Calculated properties

Crystal  Space group  System  Method  Remark  Result
trigonal Cr1 I6 Tl1 V1  P312  (11-20) surface, 3.5 Å film  LDA+U+SOC  -  maximum local spin moment 3.765 Bohr magnetons; highest atom-resolved orbital moment m_L in absolute value 0.070 Bohr magnetons
tetragonal Cr2 O6 Te1  P4₂/mnm  (001) surface, 4.6 Å film  r²SCAN+rVV10  -  maximum local spin moment 2.460 Bohr magnetons
Mn1 Mo1 O6 Te1  -  nanosheet  optPBE-vdW  -  maximum local spin moment 4.421 Bohr magnetons
monoclinic strontium iron niobate  P2₁/c  (010) surface, 8.3 Å film  HSE06  not the ground state  maximum local spin moment 4.178 Bohr magnetons
TbSeO3Cl  Pnma  (010) surface, 3.5 Å film  r2SCAN  -  maximum local spin moment 5.844 Bohr magnetons
tetragonal Ba2 Mn1 O1 S5 U1  I4mm  -  r²SCANh  -  maximum local spin moment 4.275 Bohr magnetons
SrB2MnO6  R-3  -  rVV10  -  maximum local spin moment 2.697 Bohr magnetons
Tl2MnCl2Br4  I4/mmm  neutral Cl interstitial, 36-atom cell  r²SCAN+rVV10  -  maximum local spin moment 3.110 Bohr magnetons
Co1 Mo1 O6 Te1  -  nanosheet  PBEsol  -  maximum local spin moment 2.530 Bohr magnetons
orthorhombic Bi1 Cl1 Mn1 S2  Pnma  (010) surface, 7.7 Å film  LDA  not the ground state  maximum local spin moment 4.476 Bohr magnetons
orthorhombic Cl3 F1 K2 V1  Immm  (010) surface, 12.2 Å film  r²SCAN+rVV10  not the ground state  maximum local spin moment 2.407 Bohr magnetons
tetragonal In4 Ir1 Sc5  P4/mmm  (110) surface, 6.7 Å film  PBEsol  doubtful: a missing or small moment may come from starting with too little spin, or none  maximum local spin moment 0.000 Bohr magnetons
wurtz-stannite AgCd₂GaS₄  -  Bi on the S site (site 3 of 3), 1 in 16  HISS  doubtful: differences from other cells or methods may come from unequal k-meshes, smearings or other settings  maximum local spin moment 0.275 Bohr magnetons
tetragonal Br2 Cl4 Cs2 Mn1  I4/mmm  -  PBEsol  -  maximum local spin moment 2.876 Bohr magnetons; E_MCA (positive: easy axis, negative: easy plane) -0.057 meV/atom; K_MCA (> 0 for an easy axis) -0.304 MJ/m³; orbital magnetic moment μ_L of the most magnetic species -0.006 Bohr magnetons
Mg2TiAu3  P4/mmm  (101) surface, 6.0 Å film  r²SCAN+D3(BJ)-ATM  -  maximum local spin moment 0.985 Bohr magnetons
trigonal Ba1 Fe1 I1 O6  P312  -  r²SCAN+rVV10  not the ground state  maximum local spin moment 4.050 Bohr magnetons